Calculations on Rb2TaNiS4 (C2/c) with r2SCAN+rVV10 yield a heat of formation of -1.23 eV per atom.
Calculations on the (010) facet of Cu1 O1 Ti3 (Cmcm) with DFT-PBEsol yield a work function φ of 3.88 eV.
With DFT (r2SCAN), we obtain for Heusler ScPd2Sn a ρ_calc of 8.94 g/cm³, a decomposition energy (negative if stable) of -36 meV atom⁻¹, an E_coh of 4.76 eV per atom and a Fermi-level density of states of 0.42 per eV per atom.
With DFT (r2SCAN), we obtain for Ga1 Mn7 N2 (Fm-3m) a ρ_calc of 6.50 g/cm³, a decomposition energy (negative if stable) of 14 meV atom⁻¹, an E_coh of 3.85 eV per atom and a Fermi-level density of states of 0.42 per eV per atom.
Calculations on the (010) surface of Mn2Co3Al (Cmmm) with RPBE yield a RPBE-calculated hydrogen adsorption energy ΔE_H* of -0.67 eV, a RPBE-calculated sulfur adsorption energy ΔE_S* of -2.362 eV and a ΔE_H* − ΔE_S* (RPBE) of 1.69 eV.
Calculations on the (0001) facet of Br2 Mg1 (P-3m1) with r2SCAN+rVV10 yield a surface energy σ of 0.10 J m⁻².
Calculations on In2 O5 Sn1 (Cmcm) with G₀W₀@r2SCAN, before the exciton yield a calculated G0W0 band gap without excitonic effects of 3.42 eV.
Calculations on O11 Sr4 V4 (Pm) with hybrid DFT (HSE06) yield a calculated E_g^dir of 1.28 eV.